According to DFT (r2SCAN), trigonal Mg8VO9 (P-3m1, No. 164) has a bulk modulus of 169 GPa.
According to DFT (r2SCAN), hexagonal Cr3VS8 (P63/mmc, No. 194) has a bulk modulus of 31 GPa.
According to DFT (r2SCAN), tetragonal Ge2SiO6 (P42/mnm, No. 136) has a bulk modulus of 271 GPa.
According to DFT (r2SCAN), YScPa2O8 (P4/mmm) has a bulk modulus of 215 GPa.
According to r²SCAN+rVV10, tetragonal ordered In0.75Al0.25Bi (P-42m, No. 111) has a bulk modulus of 32 GPa.
According to DFT (r2SCAN), HfNb4C5 (I4/m) has a bulk modulus of 299 GPa.
At the DFT (r2SCAN) level, tetragonal Sr2ScCrAsO3 (P4/nmm, No. 129) shows a bulk modulus of 89 GPa.
According to DFT (r2SCAN), monoclinic LaCoC (P21/c, No. 14) has a bulk modulus of 121 GPa.
At the r²SCAN+rVV10 level, tetragonal Ag22Cd14Zn8S9 (P-4m2, No. 115) shows a bulk modulus of 86 GPa.
At the DFT (r2SCAN) level, hexagonal Zr2WRe3 (P63/mmc, No. 194) shows a bulk modulus of 254 GPa.
According to DFT (r2SCAN), tetragonal ThFe6Ni6 (P4/nmm, No. 129) has a bulk modulus of 151 GPa.
At the DFT (r2SCAN) level, hexagonal Ti3CrCo4Si4 (P-62m, No. 189) shows a bulk modulus of 177 GPa.